Calculations on Sr5Cd3Sb3F7 [P4/nmm] (carriers: holes) with HSE06 with spin-orbit coupling where it matters, averaged at 300 K, over all directions yield an avg. m_h* at the HSE06 level of 0.36 m_0.

Calculations on Cd3TeS2 [Fdd2] with HSE06 with spin-orbit coupling where it matters, averaged at 300 K, over all directions yield an avg. m_h* at the HSE06 level of 0.83 m_0.

Calculations on the magnesium indium fluoride MgIn2F4 [P42/mbc] (carriers: holes) with HSE06 with spin-orbit coupling where it matters, averaged at 300 K yield an avg. m_h* at the HSE06 level of 1.34 m_0.